Simulation summary

1. MgScIrNi (F$\bar{4}$3m, cubic): PET-OMat-S (machine-learned potential) Voigt–Reuss–Hill shear modulus 47.85 GPa, modulus of elasticity (Hill average) 127.4 GPa, elastic stiffness coefficient c$_{11}$ 159.2 GPa, elastic stiffness coefficient c$_{12}$ 108.9 GPa, elastic stiffness coefficient c$_{44}$ 73.54 GPa, Poisson's ratio (Hill) 0.331
2. Sc2N (R-3m), (11-20) surface, 4.8 Å film: HSE06 near-Fermi-level density of states (DOS, window half-width ≈ 0.2 eV) 0.818 states/eV per atom
3. WAl (P4/nmm, tetragonal): rev-vdW-DF2 near-Fermi-level density of states (DOS, window half-width ≈ 0.2 eV) 0.457 states/eV per atom, Fermi velocity averaged over the Fermi surface 4.430 10⁵ m/s
4. Ge$_2$PtSe$_2$Te$_2$ (C2/m, monoclinic), ultrathin sheet, 1-layer slab: HSE06+D3 conduction band minimum below the vacuum level 4.54 eV
5. Sc$_4$RhPd$_2$Ag (R$\bar{3}$m, rhombohedral), (10$\bar{1}$0) slab, thickness t = 6.7 Å: PBEsol work function 3.44 eV
6. Ca5CoO6 (C2/m), F substituting for O (site 2 of 2), 1 in 18: r2SCAN lattice parameter a 5.771 angstrom, cell length b 10.01 angstrom, lattice parameter c 5.757 angstrom, mean dopant-site bond length (CN = 6) 2.464 angstrom, change in cell volume per atom 0.680 %
7. PtPdNi2 (R-3m): WC magnetization M 0.51 Bohr magnetons per atom
8. Ge2Si5 (C2/m): HSE06 theoretical E$_g$ 1.02 eV
9. In5AlP6 (C2), neutral P interstitial, 36-atom cell, from the pure elements: HSE06 (remark: doubtful: it includes the strain energy of another functional's geometry) energy of formation 3.11 eV
10. Pt$_4$CoNiCu$_8$ (P2/m, monoclinic): PET-OMat-S (machine-learned potential) bulk modulus B 176 GPa
11. Co3Si (I4/mmm): PBEsol lattice parameter a 3.525 angstrom, lattice parameter c 6.613 angstrom, mass density 8.281 g/cc, mean NN distance 2.416 angstrom, minimum nearest-neighbour distance 2.416 angstrom
12. VHf$_2$TaC$_4$ (R$\bar{3}$m, rhombohedral), (11$\bar{2}$0) slab, thickness t = 7.9 Å: HSE06 near-Fermi-level density of states (DOS, window half-width ≈ 0.2 eV) 0.167 states/eV per atom
13. CaGdLi$_2$Pb$_2$ (C2/m, monoclinic): PBEsol near-Fermi-level density of states (DOS, window half-width ≈ 0.4 eV) 0.538 states/eV per atom, near-E$_F$ spin polarization -23.30 %, largest atomic spin magnetic moment 7.019 Bohr magnetons
14. Mo$_3$S$_3$SeTe$_2$ (Cm, monoclinic), ultrathin sheet, 2-layer stack: r2SCAN+rVV10 (remark: doubtful) electron effective mass m* 0.71 m_e
15. WFeCo$_2$ (P4/mmm, tetragonal), $\mathrm{Mn_{Fe}}$, substitution level 1/8: r2SCAN near-Fermi-level density of states (DOS, window half-width ≈ 0.4 eV) 0.569 states/eV per atom, near-E$_F$ spin polarization -18.69 %, total magnetization of the cell 16.37 Bohr magnetons, largest atomic spin magnetic moment 2.314 Bohr magnetons
16. YCo$_2$P$_2$ (P4/nmm, tetragonal), (100) slab, thickness t = 3.9 Å: r2SCAN theoretical E$_g$ 0.00 eV